When aluminum at the magnesium position neighboring a vacant oxygen site in MgO (magnesium monoxide) in Fm-3m (charge +1, atom: Al with 5 O at 1.94 to 1.98 Å, part of the defect) is calculated with PBEsol ΔSCF on r²SCAN geometries (remark: such values missed their lab check, which had only other elements), the Al 2p core-level binding energy shift relative to substitutional Al on the Mg site in charge state +1 is -0.55 eV.

When the gas-phase dissociative ionization e⁻ + Pt(CO)2(PMe3) → Pt(CO)(PMe3) + CO⁺ + 2 e⁻ is calculated with ωB97M-V//ωB97X-D3(BJ) (remark: not checked against measurements), the thermodynamic energy threshold E<sub>thr</sub> at 0 K is 15.14 eV.

We ran r²SCAN+rVV10 on the band of the Al-O stretch of OH bonded to two Al (one mode per cell) at the reacting site after the step O-HfCl3* + H2O → O-HfCl2(OH)* + HCl (earlier: HfCl4 binds at O-H and loses Cl as HCl) on hydroxylated α-Al<sub>2</sub>O<sub>3</sub>(0001) with a bridging OH density of 15.3 nm⁻² (cell covering 1.4 square nanometres) (remark: not checked against measurements; the product may have lower forms; less sure, as it couples to atoms that were held) and found that its IR band intensity per simulation cell (electric field along the surface normal) is 5.8 km/mol.

We ran PW6B95-D3(BJ)//ωB97X-D3(BJ) on the gas-phase protolysis RuCl3F + HF → RuCl2F2 + HCl (remark: the same calculation in ωB97M-V missed its lab check on activation energies; the saddle lies below the separated products; a ground state's spin is unsure; spin-contaminated) and found that its enthalpy of activation at 298 K (singlet pathway, from separated reactants) is 51.5 kJ/mol.

When the reaction Ni(PF3)* → Ni* + PF3* on Ni-terminated δ-Ni2Si(100) (axes b < a < c) precovered with 1.9 PF3 per nm² (1.05 nm² cell) is calculated with RPBE//rev-vdW-DF2 (remark: the clean surface's value is doubtful), the transition-state energy relative to that on the clean surface, both referenced to the gas phase is 0.36 eV.

We ran r2SCAN on an In atom (bonded to 5 O; to 6 O without the defect; 2.60 Å from the defect) at an O vacancy holding one H (charge -1; as H on metal; the missing O was bonded to 2 In and 1 Ga; nearest metals Ga at 1.5 Å, In at 2.0 Å, In at 2.6 Å, In at 3.2 Å and Ga at 3.2 Å) in amorphous In-Ga oxide (In:Ga = 2:1) (remark: not checked against measurements; a learned potential made the glass; it may ionize in a larger cell; metals trap two of the electrons, and in HSE06 such forms are almost never as stable as charge +1; without the cell's charged background, about 0.2 eV higher per unit of positive charge; with the core hole its sign may differ) and found that its initial-state chemical shift of the In 1s binding energy from its mean in the defect-free film is 0.25 eV and its initial-state contribution to the In 1s binding energy shift, referenced to the same atom with no defect present is 0.18 eV.

We ran LDA on r²SCAN+rVV10 geometries on a free-standing (111) film of 5 cation layers cut from cubic (Fm-3m) ZrO2 (with 1 HF taken up on each face per 45 Å² cell) (remark: not checked against measurements; the film left that phase as it relaxed, and what it became depends on the search; sensitive to the arrangement of H) and found that its size of the vacuum-level shift from one face to the other is 0.00 eV.

When the gas-phase dissociation Pd(OH)(Me-amd)⁺ → Pd(Me-amd)⁺ + OH (Me-amd: N,N'-dimethylacetamidinato) is calculated with ωB97M-V//ωB97X-D3(BJ) (remark: not checked against measurements), the reaction energy for dissociation at 0 K is 1.93 eV.

We ran r²SCAN+rVV10 on rescaled rev-vdW-DF2 geometries on Si/Ti-terminated TiSi(210) with one Ti atom 3.1 Å below the surface replaced by Rh (b < c < a setting) (remark: the same calculation in rev-vdW-DF2 missed its lab check on pure metals) and found that its energy to replace one titanium atom with rhodium using the elemental solids as reservoirs is 1.26 eV and its segregation energy relative to the equivalent site 5.1 Å below the surface (negative if this site is favored) is -0.05 eV.

We ran HSE06 on r²SCAN geometries on an O atom (bonded to 1 In, 1 Ga and 1 Zn at 1.85 to 2.12 Å) in amorphous mixed oxide of indium, gallium and zinc in the atomic proportions 5:1:6 (defect-free quenched configuration #5) (remark: such values missed their lab check; a learned potential made the glass; the sign means little, as η is near 1) and found that its ¹⁷O C_Q is 4.87 MHz.

We ran RPBE//rev-vdW-DF2 on the reaction CH3N(CH3)CH2CHN(CH3)CH3* → CH3N(CH3)CH2CH* + N(CH3)2* on Co/Si-terminated CoSi2(110) and found that its barrier height from the adsorbed reactant to the transition state is 0.88 eV.

When nitrogen at the arsenic position neighboring silicon at the gallium position in zincblende gallium monoarsenide in F-43m (charge 0, spin 1/2, about Cs symmetry, nucleus: As with 1 Si at 2.45 Å and 3 Ga at 2.48 to 2.51 Å, 2.45 Å from the atom with the most spin, mean of 2 alike) is calculated with DD-PBE0 on HSE06 geometries (remark: this charge is never the stable one; probably depends on the cell's size), the eQV_zz/h at the ⁷⁵As nucleus is 64.1 MHz and the local spin population from Voronoi analysis is 0.027 electrons.